First-principles data

r2SCAN+U gives orthorhombic Li3MnO2F2 (Cmmm) a distance between the nearest manganese and oxygen atoms of 1.91 Å and a distance between the nearest lithium and fluorine atoms of 2.00 Å.